Computed values

1. CO2-I, external pressure of 1.5 GPa: r2SCAN+D3(BJ) (remark: doubtful) directionally averaged hole effective mass (harmonic mean) 3.811 m0
2. strontium silver telluride (SrAg2Te2) (space group P-3m1): PBEsol directionally averaged hole effective mass (harmonic mean) 0.183 m0
3. C4H5N3O2 (space group P1), external pressure of 2 GPa: EV93 directionally averaged hole effective mass (harmonic mean) 1.500 m0
4. potassium magnesium fluoride (KMg2F5) (space group Immm): r2SCAN (remark: doubtful) directionally averaged hole effective mass (harmonic mean) 3.583 m0
5. C2H6I5SeTa (space group Cmc21): LDA (remark: doubtful) directionally averaged hole effective mass (harmonic mean) 1.893 m0
6. C2N2O6S2 (space group C2/c), external pressure of 3 GPa: HSE06+D3(BJ) (remark: doubtful) directionally averaged hole effective mass (harmonic mean) 6.370 m0
7. C2N2Te4 (space group P21/c): optB86b-vdW directionally averaged hole effective mass (harmonic mean) 0.718 m0
8. magnesium cadmium zinc telluride (Mg2CdZnTe4) (space group I-42m), +1% biaxial strain parallel to (001): PBEsol directionally averaged hole effective mass (harmonic mean) 0.358 m0, E_strained − E_unstrained 0.758 meV per atom, mean in-plane stress (negative in compression) 0.399 GPa
9. yttrium gallium aluminum nitride (YGa2AlN4) (space group I-4): r2SCAN-L directionally averaged hole effective mass (harmonic mean) 1.849 m0
10. parawollastonite-type CdSiO3: mTASK (remark: doubtful) directionally averaged hole effective mass (harmonic mean) 4.265 m0
11. SnSeO5 (space group C2/c): r2SCAN (remark: doubtful) directionally averaged hole effective mass (harmonic mean) 3.071 m0
12. zinc tin oxide (ZnSnO2) (space group Imma): LDA directionally averaged hole effective mass (harmonic mean) 1.002 m0